When HfTiSi2 (Cmmm) is calculated with PBE, the atomic volume is 16.2 Å^3/atom. When PbSi₃C₂Ge₂ (Pmm2, #25) is calculated with PBEsol, the heat of formation is 0.38 eV per atom. We ran LAK on a 2D sheet of tungsten(IV) selenide (WSe₂) and found that its EA is 3.32 eV. We ran PBEsol on TiMoAl₆ (P4/mmm, #123) and found that its minimum optical phonon frequency ω_min at the Γ point (imaginary modes negative) is 149.9 cm-1. When GaAlNAs (Pmc2₁, #26) is calculated with MACE-MPA-0 (machine-learned potential) (remark: doubtful: it relaxed to a cell whose proportions differ from the given one's by over 8%), the heat of formation is -0.50 eV per atom. We ran PBEsol on Hg5STe4 (R3m) and found that its heat of formation is -0.13 eV per atom. We ran PBEsol on SrHfSi₃O₉ (P6̄c2, #188) and found that its calculated band gap is 4.81 eV. We ran PBE on LaYSc₂O₆ (R32, #155) and found that its CBM effective mass is 0.90 m_e. We ran PBEsol on HfCu (Pm3̄m, #221) and found that its heat of formation is -0.10 eV per atom. When TaWMo₂ (P2/m, #10) (-1% isotropic strain within the (001) plane) is calculated with PET-OMAD-S (machine-learned potential), the E_strain is 3.291 meV/atom and the mean in-plane stress σ∥ (positive = tensile) is -3.354 GPa. When cubic double perovskite ScPb₂SbO₆ is calculated with PBE, the minimum optical phonon frequency ω_min at the Γ point (imaginary modes negative) is -137.9 cm-1. We ran PET-OMat-S+D3(BJ) (machine-learned potential) on ZrSnS₃Se (P3m1, #156) and found that its atomic volume is 22.8 Å^3/atom. We ran PET-MAD-S 1.6 (machine-learned potential) on Ag₂CuSn (Pm, #6) (remark: without LO-TO splitting) and found that its highest phonon wavenumber at q = 0 (without LO–TO splitting) is 172 cm-1. When LaLuScAlO6 (R3) is calculated with r2SCAN, the atomic volume is 12.7 Å^3/atom. We ran AM05 on YIn2BN4 (Cm) (at 6 GPa) and found that its CBM effective mass is 0.27 m_e. When wurtzite Si₀.₅Ge₀.₅ is calculated with HSEsol+SOC, the calculated lowest direct bandgap is 0.975 eV.